r2SCAN meta-GGA predicts that K2AuBi intermetallic [Cmcm] has a formation energy from the elements of -0.53 eV/atom.
r2SCAN meta-GGA gives the (031) surface of PaSbO5 [Cmce] a surface energy σ of 1.19 J m-2.
r2SCAN meta-GGA gives the (001) surface of Pd4GaSi [Pnma] a vacuum work function of 4.60 eV.
r2SCAN meta-GGA predicts that strontium metaniobate (SrNb2O6) [P2_1/c] has a particle elongation (Gibbs–Wulff construction) of 1.11, a Wulff shape flatness of 1.01, a percentage area of the main crystallographic form in the equilibrium habit of 45 %, a weighted surface energy γ̄ (Wulff shape) of 0.944 J m-2, an energy of formation for a particle 5 nanometres in size of -3.029 eV/atom and an equilibrium morphology sphericity of 0.92.
r2SCAN meta-GGA gives the Nb5Ge3B(11-20) surface [P6_3/mcm] a vacuum work function of 4.48 eV.
r2SCAN meta-GGA gives Ca8Nb7O21(PO5)(O2)3 [P1] (spin-unpolarized) a ρ of 3.75 g/cm^3 and a cohesive energy of 6.06 eV/atom.
r2SCAN meta-GGA predicts that BaAu5Sn2 intermetallic [Immm] has a formation energy from the elements of -0.40 eV/atom.
band alignment in G0W0 (on r²SCAN's bands) gives the ordered K1.5Na0.5WO4(010) surface [C2/c] (remark: about 0.5 eV less on a face of like energy) a quasiparticle ionisation energy (IE) from G_0W_0 of 8.88 eV and a G0W0 electron affinity of the most stable surface of 1.05 eV.
r2SCAN meta-GGA predicts that ErPd5Si (erbium palladium silicide) [P4/mmm] has a formation energy from the elements of -0.88 eV/atom.
HSE06 hybrid DFT predicts that diamond cubic silicon has a formation energy from the elements of 0.00 eV/atom.
r²SCAN+rVV10 predicts that Tl2CdSnS4 (thallium cadmium tin sulfide) [I-42m] has a ρ of 6.28 g/cm^3, a decomposition energy (negative if stable) of 7 meV atom⁻¹ and a cohesive energy of 3.28 eV/atom.
r²SCAN, at 300 K with vibrations predicts that Sc2ZrN3 (scandium zirconium nitride) [Immm] has an equilibrium volume at 300 K (r2SCAN + phonons) of 11.69 A^3/atom.